Calculated properties

| compound | space group | method | compression modulus [GPa] |
|---|---|---|---|
| La3Y3MgIn2Al3 | Imm2 | HSE06 | 55 |
| Ca2SbI | R-3m | r²SCAN | 27 |
| Ga₅NPAs₃ | Cm | GFN1-xTB (tight binding) | 63 |
| AgCu2AlO4 | I-42m | PBEsol | 127 |
| ScAl₄Sb₄P | I4̄ | r²SCAN | 57 |
| ScAgSe2 | P-3m1 | r²SCAN | 69 |
| LaGaF₆ | Fm3̄m | SevenNet-l3i5 (machine-learned potential) | 84 |
| Ga₂Al₃As₄Bi | R3m | PBEsol | 62 |
| VSeTe | C2/m | PBEsol | 29 |
| Sn₅GeSiC₃ | Cm | PET-MAD-S 1.6 (machine-learned potential) | 88 |
| CaAuAg | Imma | PBEsol | 80 |
| ordered Cs₀.₅Rb₀.₅KAuSb | Pm | PBEsol | 17 |
| Ta₂Nb₂Ru | I4/mmm | PBEsol | 225 |
| Mg₃Y₃CuSi₂ | P6̄2m | PBEsol | 75 |
| Ta₄Nb₂C₃ | P31m | SevenNet-l3i5 (machine-learned potential) | 247 |
| ordered Cd₀.₇₅Zn₀.₂₅Se₀.₅Te₀.₅ | P3m1 | PBEsol | 48 |